compound & space group & case & lab value & functional & remark & result \\
\hline
KLiRhF6 & P312 & - & - & PBEsol & - & lowest optical phonon at the zone centre (negative if imaginary) 83.02 cm⁻¹ \\
(11-20)-oriented ordered In$_{0.5}$Ga$_{0.5}$F$_{3}$ surface & R-3 & 7.8 Å thick & - & LDA & - & calculated band gap 3.24 eV \\
Ag3 Cu3 O2 & P1 & - & - & r2SCAN & - & mean distance from Cu to its 2 nearest neighbours 2.031 Å \\
uranium dodecaboride & Fm-3m & - & - & rVV10 & - & density of states within about 0.4 eV of the Fermi level 0.322 states/eV per atom \\
Ca1 Mg1 P2 Se1 Te5 & P1 & - & - & PBE0 & - & calculated band gap 2.71 eV \\
(001)-oriented Ge1 O4 Ra2 surface & I4/mmm & 6.7 Å thick & - & r2SCAN & - & electron affinity 0.70 eV \\
(001)-oriented Na3 Nb1 Se4 surface & I-43m & 14.7 Å thick & - & HSE06 & - & electron affinity 4.11 eV \\
(0001)-oriented Ca2 Mg4 Zn1 surface & R-3m & 7.4 Å thick & - & LDA & doubtful & density of states within about 0.2 eV of the Fermi level 0.554 states/eV per atom \\
ordered In$_{0.5}$Ga$_{0.5}$As & Pmm2 & Al incorporated on the In sublattice ($\mathrm{Al_{In}}$) (site 1 of 2), 1 out of 6 & In0.5Ga0.5As (alloy): band gap 0.8 eV (polycrystal, 100 K, direct, n = 5e16 to 2.5e18 cm-3, photoconductivity) & evGW0@r²SCAN & - & calculated widest gap near the Fermi level 0.961 eV; calculated gap between filled and empty levels 0.961 eV \\
Al1 La2 Si1 & Pmc2$_{1}$ & Pb incorporated on the Si sublattice ($\mathrm{Pb_{Si}}$), 1 out of 8 & - & LDA & - & density of states within about 0.4 eV of the Fermi level 0.910 states/eV per atom \\
(010)-oriented Ca1 Cd2 Cs2 S4 surface & C2/m & 6.3 Å thick & - & PBEsol & doubtful: the cell's symmetry or starting geometry may have kept it from a lower structure & calculated band gap 0.99 eV \\
(100)-oriented anti-K2NiF4-type K$_{4}$OBr$_{2}$ surface & - & 5.1 Å thick & - & HSEsol+SOC & - & calculated smallest direct gap 2.321 eV \\
Co8 Mn1 & I4/mmm & - & - & PBEsol & - & calculated band gap 0.00 eV \\
(101)-oriented Au1 Hf2 Rh2 surface & P4/mbm & 10.3 Å thick & - & HSE12 & - & calculated band gap 0.00 eV \\
Ga2 Ni1 Sc6 & P-62m & - & - & r2SCAN & - & lattice constant a 7.812 Å; lattice constant c 3.476 Å \\
(010)-oriented Br1 H1 O1 Sr1 surface & C2/m & 10.6 Å thick & - & r²SCAN+D3(BJ) & - & ionization energy 5.97 eV \\